First-principles data

Calculations on adsorbed CH₃NH₂ on Al-terminated θ-CuAl₂(001) with optB88-vdW//rev-vdW-DF2 (remark: the same calculation in rev-vdW-DF2 missed its lab check on binding energies) yield a harmonic-oscillator adsorption free energy at 10 Pa, 200 °C of 0.11 eV, a harmonic-oscillator adsorption free energy at 10 Pa, 300 °C of 0.35 eV and a harmonic-oscillator adsorption free energy at 10 Pa, 400 °C of 0.59 eV.